Ag4AuGa3 [I4/mmm] | r2SCAN | average QTAIM atomic volume of Ag: 17.1 Å³ | average QTAIM atomic volume of Au: 20.9 Å³ | average QTAIM atomic volume of Ga: 15.5 Å³
GaLa2Pt4Sb3 [P-4m2, tetragonal] | r2SCAN | unscreened Drude ħω_p: 4.27 eV | minimum unscreened plasma energy over polarizations: 3.49 eV | lowest bulk plasmon energy: 12.97 eV | fraction of incident sunlight absorbed by an opaque specimen: 47 % | luminous transmittance of a 10 nm thick film: 30 % | width of the hyperbolic region: 0.00 eV
GaS5Sc6 [C2/m, monoclinic] | r2SCAN (remark: metallic, and in good metals electrons carry most of the heat) | Pugh ratio (K/G): 1.51 | longitudinal acoustic velocity: 6.90 km/s | transverse speed of sound: 4.09 km/s | mean sound speed: 4.53 km/s | θ_Debye: 512 K | minimum lattice contribution to the thermal conductivity: 1.2 W/m-K
Co2GaAl [P4/mmm] | r2SCAN | magnetization M: 0.00 μ_B/atom
As2CdMg2 [P3m1, trigonal] | r²SCAN + spin-orbit coupling | spin splitting of the valence band: 36 meV | conduction-electron spin splitting: 0.00 meV | SOC-induced spin-splitting parameter α (conduction band): 0.29 eV Å
B2Hf2Ti [Immm, orthorhombic] | r2SCAN | B–B nearest-neighbor distance: 1.84 Å | nearest-neighbour bond length d(Ti–B): 2.33 Å | nearest-neighbour bond length d(Hf–B): 2.50 Å
N2O11Sr2Ti6 [Cm, monoclinic] | r²SCAN shifted to the HSE06 gap | RI at 589 nm (vibration direction 13° from a): 2.30 | principal index of refraction at λ = 589 nm with vibration direction 22° from c: 2.43 | b-axis refractive index at 589 nm: 2.55
CaCl6InTl [P-31c, trigonal] | HSE06 | calculated energy gap: 4.21 eV